Computed values

Compound & Symmetry & Case & Theory & V/N [Å^3/atom] \\
\hline
CdMg2Te5Zn2 & I-4m2 & - & DFT-HSE06 & 32.0 \\
Cl6HPd & C2/m & - & r2SCAN+D3(BJ) & 21.3 \\
Br2Cl4Cs2Te & I4/mmm & - & DFT-r2SCAN & 34.5 \\
Sn2YZn & P4/nmm & +2.4% uniaxial strain along [100] & DFT-r2SCAN & 23.5 \\
Ge7PtSeTe7 & Cm & - & PET-OMat-S (machine-learned potential) & 27.0 \\
CdN3 & P2_1/c & at 12 GPa & rev-vdW-DF2 & 12.2 \\
BaLaFeRuO6 & P-42c & - & DFT-r2SCAN & 12.6 \\
Se4Sn2Te2W & P3m1 & - & rev-vdW-DF2 & 26.1 \\
MgPb2SnTe4 & R-3m & - & DFT-PBEsol & 31.0 \\
SrRu2GeAs & Fmm2 & I4mm order & PET-OMAD-S (machine-learned potential) & 18.7 \\
GaLa3O9Y2 & P3m1 & - & DFT-PBEsol & 14.1 \\
As4Ca3P2Sr3 & P-62m & - & DFT-PBEsol & 27.1 \\